Simulation summary

BaO₆SrTiZr (Pm, No. 6)
functional: DFT (PBE)
remark: doubtful
mean nearest-neighbour distance: 2.164 Å

Fe, (001) film, about 9 Å thick, with Cu for the outermost Fe
functional: DFT (PBE)
E_vac − EF: 4.43 eV